First-principles data

An O atom (bonded to 3 Ga; 2.81 Å from the defect) at an O vacancy (charge 0; the missing O was bonded to 2 Ga and 1 Zn; nearest metals Ga at 1.7 Å, Zn at 1.9 Å, Ga at 2.9 Å, Ga at 3.0 Å and Ga at 3.6 Å) in amorphous ternary oxide containing gallium and zinc in a mole ratio of 1 to 1 was studied in r²SCAN (remark: such values missed their lab check; a learned potential made the glass; includes a lasting rearrangement of the glass), where its ¹⁷O quadrupole coupling constant (C_Q) equals 5.63 MHz and its quadrupole asymmetry parameter η equals 0.08.
An O atom (neighbours Ga at 1.85 Å (which has 4 O), Ga at 1.85 Å (4 O), Ga at 1.94 Å (4 O); 2.19 Å from the defect) at an O vacancy holding one H (charge +1; as H on metal; the missing O was bonded to 3 Ga; nearest metals Ga at 1.8 Å, Ga at 2.2 Å, Ga at 2.3 Å, Ga at 3.1 Å and Ga at 3.6 Å) in Ga2O3 in the amorphous phase was studied in r²SCAN (remark: such values missed their lab check; a learned potential made the glass), where its ¹⁷O quadrupole coupling constant (C_Q) equals 6.25 MHz and its quadrupole asymmetry parameter η equals 0.14.
Within r²SCAN with semicore states, an O atom (bonded to 3 In and 1 Ga at 1.94 to 2.34 Å) in amorphous ternary oxide containing indium and gallium in a mole ratio of 2 to 1 (melt-quench model no. 6, without defects) (remark: such values missed their lab check; a learned potential made the glass) is found to have a ¹⁷O quadrupole coupling constant (C_Q) of -2.59 MHz.
Within r²SCAN with semicore states, an O atom (bonded to 2 In and 2 Zn at 1.98 to 2.23 Å) in amorphous ternary oxide containing indium and zinc in a mole ratio of 1 to 5 (melt-quench model no. 3, without defects) (remark: such values missed their lab check; a learned potential made the glass) is found to have a ¹⁷O quadrupole coupling constant (C_Q) of 2.43 MHz.
An O atom (bonded to 1 In, 1 Ga and 1 Zn; 3.98 Å from the defect) at interstitial H (charge +1; as a hydroxyl; nearest metals Zn at 2.4 Å, In at 2.7 Å, In at 2.7 Å, Zn at 2.9 Å and Zn at 3.0 Å) in amorphous multicomponent oxide with In, Ga and Zn cations in a mole ratio of 2:1:3 was studied in LAK on r²SCAN geometries (remark: such values missed their lab check; a learned potential made the glass), where its ¹⁷O quadrupole coupling constant (C_Q) equals 4.30 MHz.
An O atom (bonded to 1 In and 2 Ga at 1.84 to 2.16 Å) in amorphous In-Ga oxide (In:Ga = 1:2) (defect-free, quenched sample 8) was studied in LAK on r²SCAN geometries (remark: such values missed their lab check; a learned potential made the glass), where its ¹⁷O quadrupole coupling constant (C_Q) equals 5.08 MHz.
An O atom (bonded to 3 Ga; 3.64 Å from the defect) at an O vacancy holding one H (charge -1; as H on metal; the missing O was bonded to 1 In, 1 Ga and 1 Zn; nearest metals Ga at 1.8 Å, Zn at 2.1 Å, In at 2.6 Å, Zn at 3.0 Å and Ga at 3.2 Å) in amorphous multicomponent oxide with In, Ga and Zn cations in a mole ratio of 1:2:1 was studied in HSE06 on r²SCAN geometries (remark: such values missed their lab check; a learned potential made the glass; it may ionize in a larger cell; metals trap two of the electrons, and in HSE06 such forms are almost never as stable as charge +1), where its ¹⁷O quadrupole coupling constant (C_Q) equals 5.54 MHz.
An O atom (bonded to 1 Ga and 2 Zn; 2.83 Å from the defect) at interstitial H (charge +1; as a hydroxyl; nearest metals Zn at 2.5 Å, Ga at 2.5 Å, Zn at 2.5 Å, Zn at 2.6 Å and Zn at 2.7 Å) in amorphous ternary oxide containing gallium and zinc in a mole ratio of 1 to 5 was studied in r²SCAN (remark: such values missed their lab check; a learned potential made the glass), where its ¹⁷O quadrupole coupling constant (C_Q) equals 4.14 MHz and its quadrupole asymmetry parameter η equals 0.55.
An O atom (bonded to 2 In and 1 Zn; to 2 In and 2 Zn without the defect; 3.03 Å from the defect) at an O vacancy (charge 0; the missing O was bonded to 3 In and 1 Zn; nearest metals In at 1.2 Å, In at 2.2 Å, In at 2.4 Å, Zn at 2.6 Å and In at 3.6 Å) in amorphous In-Zn oxide (In:Zn = 2:1) was studied in r²SCAN (remark: such values missed their lab check; a learned potential made the glass; it may ionize in a larger cell), where its ¹⁷O quadrupole coupling constant (C_Q) equals 5.00 MHz and its quadrupole asymmetry parameter η equals 0.86.
Within LAK on r²SCAN geometries, an O atom (bonded to 3 In; 3.75 Å from the defect) at an O vacancy (charge 0; the missing O was bonded to 4 In; nearest metals In at 1.8 Å, In at 2.1 Å, In at 2.4 Å, In at 2.6 Å and In at 3.8 Å) in amorphous multicomponent oxide with In, Ga and Zn cations in a mole ratio of 3:1:1 (remark: such values missed their lab check; a learned potential made the glass) is found to have a ¹⁷O quadrupole coupling constant (C_Q) of 4.86 MHz.
Within LAK on r²SCAN geometries, an O atom (bonded to 3 Ga at 1.85 to 1.95 Å) in amorphous ternary oxide containing indium and gallium in a mole ratio of 1 to 5 (melt-quench model no. 3, without defects) (remark: such values missed their lab check; a learned potential made the glass) is found to have a ¹⁷O quadrupole coupling constant (C_Q) of 6.95 MHz.
An O atom (bonded to 4 In; 3.34 Å from the defect) at interstitial H (charge -1; as H on metal; nearest metals In at 1.8 Å, In at 2.2 Å, In at 2.8 Å, In at 3.0 Å and In at 3.3 Å) in amorphous In-Zn oxide (In:Zn = 5:1) was studied in LAK on r²SCAN geometries (remark: such values missed their lab check; a learned potential made the glass; the structure isn't a minimum in HSE06; usually not the lowest form at this charge), where its ¹⁷O quadrupole coupling constant (C_Q) equals 3.28 MHz.
An O atom (bonded to 2 In and 2 Zn at 1.95 to 2.21 Å) in amorphous ternary oxide containing indium and zinc in a mole ratio of 1 to 3 (melt-quench model no. 5, without defects) was studied in r²SCAN with semicore states (remark: such values missed their lab check; a learned potential made the glass), where its ¹⁷O quadrupole coupling constant (C_Q) equals 2.32 MHz.
Within HSE06 on r²SCAN geometries, an O atom (bonded to 2 Ga and 1 Zn; 3.16 Å from the defect) at interstitial H (charge -1; as a hydroxyl; nearest metals Ga at 2.5 Å, Zn at 2.5 Å, Zn at 2.5 Å, Ga at 3.0 Å and Ga at 3.0 Å) in amorphous ternary oxide containing gallium and zinc in a mole ratio of 2 to 1 (remark: such values missed their lab check; a learned potential made the glass; metals trap two of the electrons; includes a lasting rearrangement of the glass) is found to have a ¹⁷O quadrupole coupling constant (C_Q) of 6.19 MHz.
Within LAK on r²SCAN geometries, an O atom (neighbours Ga at 1.84 Å (which has 4 O), Zn at 1.89 Å (4 O), Zn at 1.92 Å (4 O); H at 2.26 Å; 2.26 Å from the defect) at interstitial H (charge -1; as H on metal; nearest metals Ga at 1.5 Å, Ga at 2.6 Å, Zn at 2.9 Å, Zn at 3.0 Å and Ga at 3.1 Å) in amorphous Ga-Zn oxide (Ga:Zn = 1:2) (remark: such values missed their lab check; a learned potential made the glass; usually not the lowest form at this charge; includes a lasting rearrangement of the glass) is found to have a ¹⁷O quadrupole coupling constant (C_Q) of 5.14 MHz and a quadrupole asymmetry parameter η of 0.51.
Within r²SCAN, an O atom (bonded to 1 Ga and 3 Zn; 3.88 Å from the defect) at interstitial H (charge -1; as H on metal; nearest metals Zn at 1.6 Å, Zn at 1.9 Å, In at 2.0 Å, Zn at 2.2 Å and In at 3.4 Å) in amorphous In-Ga-Zn oxide (In:Ga:Zn = 5:1:6) (remark: such values missed their lab check; a learned potential made the glass; usually not the lowest form at this charge) is found to have a ¹⁷O quadrupole coupling constant (C_Q) of -3.87 MHz and a quadrupole asymmetry parameter η of 0.55.